Within GGA-PBEsol, TaMoRh₈ in Cmmm is found to have a formation energy of -0.15 eV/atom. Within SevenNet-l3i5 (machine-learned potential), a neutral Cu vacancy in MgCuO2 in Cmme (32-atom cell, from the pure elements) is found to have a formation energy of 0.73 eV. Neutral interstitial Lu in lutetium oxyselenide in P6₃/mmc (30-atom supercell, elemental reference states) was studied in SOGGA (remark: doubtful: it includes the strain energy of another functional's geometry), where its formation energy equals 4.30 eV. Within r2SCAN+rVV10, Mn₃FeBC₃ in Pm (remark: doubtful: the cell and its end members may not have kept one structure) is found to have an energy of mixing from Mn3FeB4 and Mn3FeC4 in the Pm structure of -49.93 meV/atom. Within r2SCAN+rVV10, substitutional Mg on the Pb site in beta-lead dioxide in P4₂/mnm (12.5% Mg substitution) is found to have a net spin moment of the cell of 2 μB and a largest spin moment on one atom of 0.282 μB. Within HSE06 hybrid DFT, the (11-20) surface of Cd2Zn2Se3Te in R3m (8.4 Å film) is found to have a calculated band gap of 2.28 eV. the InBNP(0 1 0) surface in Cm (7.5 Å thick) was studied in r2SCAN meta-GGA, where its electron affinity equals 3.97 eV. Substitutional Fe on the Mn site (8-fold site) in Ti₂WMn₃ in P4/mmm (16.7% Fe substitution) was studied in GGA-PBEsol (remark: doubtful: the average over energy may be far from the value at the Fermi level itself, and can even change the other way), where its density of states within about 0.4 eV of the Fermi level equals 0.614 states/eV per atom. Within OFR2, Sr₂BaCd₃Pb₂Te₈ in C2/m (remark: doubtful: it includes the strain energy of another functional's geometry) is found to have a formation energy of -0.88 eV/atom. Within HSE06 hybrid DFT, Cs₂AgAuCl₄F₂ in Fmmm is found to have a formation energy of -1.39 eV/atom. Within r2SCAN+SOC, a neutral Sn monovacancy (12-fold site) in Sr₃Pd₄Sn₇ in P-1 (28-atom supercell) is found to have a density of states within about 0.4 eV of the Fermi level of 0.437 states/eV per atom. A film, in (100) orientation, of Rb₂NaMnF₆ (roughly 12 Å in thickness, outermost F sites occupied by H) was studied in HSE06 hybrid DFT, where its magnetic moment equals 0.40 μB/atom. Within GGA-PBEsol, the Ti₂Mo₃(11-20) surface in R-3m (11.0 Å thick) is found to have a density of states within about 0.2 eV of the Fermi level of 1.039 states/eV per atom. A neutral Cu monovacancy in CaCuZnAl in R3m (32-atom supercell) was studied in r2SCAN meta-GGA, where its density of states within about 0.4 eV of the Fermi level equals 0.397 states/eV per atom. P substituting for N (site 4 of 4) in Ta3Nb5C4N4 in Cm (1 in 12) was studied in GGA-PBEsol, where its density of states within about 0.4 eV of the Fermi level equals 0.393 states/eV per atom. Within GGA-PBEsol, Pt₈Si in I4/mmm is found to have a density of states within about 0.4 eV of the Fermi level of 0.892 states/eV per atom. W substituting for Sc in Sc2C in P-3m1 (1 in 18) was studied in HSE06 hybrid DFT, where its density of states within about 0.4 eV of the Fermi level equals 0.590 states/eV per atom. thallium oxychloride in Pmmn was studied in HSEsol, where its calculated smallest direct gap equals 2.295 eV. Within rev-vdW-DF2, BaAlP₂O₈ in P-3m1 is found to have a density of states within about 0.4 eV of the Fermi level of 0.505 states/eV per atom. Within HSE06 hybrid DFT, the K₂PdS₂(1 0 0) surface in Pbam (13.6 Å thick) is found to have a surface energy of 0.53 J/m2. GdVO4 in I41/amd was studied in HSE06 hybrid DFT, where its calculated widest gap near the Fermi level equals 4.550 eV, its calculated gap between filled and empty levels equals 4.550 eV and its largest spin moment on one atom equals 6.949 μB. the Cd₂Hg₂ZnS₅(0 1 0) surface in Cm (4.1 Å thick) was studied in GGA-PBEsol, where its ionization potential equals 5.79 eV. Within r2SCAN meta-GGA, the La₃ZnIn₂(1 1 0) surface in P4/mmm (10.6 Å thick) is found to have a density of states within about 0.2 eV of the Fermi level of 0.744 states/eV per atom. Cd3HgSe4 in Amm2 was studied in HSE06 hybrid DFT, where its volume equals 29.1 Å³/atom. Substitutional I on the Te site (4-fold site) in Sc₄GeTe₄ in C2/m (1 out of 24) was studied in SG4, where its density of states within about 0.4 eV of the Fermi level equals 0.201 states/eV per atom. the SrSnS₂(1 0 0) surface in Pmn2₁ (10.4 Å thick) was studied in GGA-PBEsol, where its calculated smallest direct gap equals 0.785 eV. A neutral P monovacancy in Pt₄InP in P4/mmm (24-atom supercell, elemental reference states) was studied in SevenNet-l3i5 (machine-learned potential), where its formation energy equals 2.37 eV. the Zr₂WVC₄(11-20) surface in R3m (7.9 Å thick) was studied in N12 (remark: doubtful: it includes the strain energy of another functional's geometry), where its surface energy equals 2.89 J/m2. Within r2SCAN+D3(BJ), a neutral Ta monovacancy in TaWS₂Se₂ in P3m1 (24-atom supercell, elemental reference states) is found to have a formation energy of 4.34 eV. Substitutional Mg on the Li site in LiB₆C in Amm2 (1 out of 8) was studied in HSE06 hybrid DFT (remark: doubtful), where its net spin moment of the cell equals 0.000 μB and its largest spin moment on one atom equals 0.000 μB. Substitutional N on the O site (1-fold site) in Sn₃PO₄F₃ in P1 (1 out of 12) was studied in r2SCAN meta-GGA, where its substitution energy equals 4.37 eV. Within HSE06 hybrid DFT, ReB2-type ruthenium diboride (remark: doubtful: it includes the strain energy of another functional's geometry) is found to have a formation energy of -0.35 eV/atom.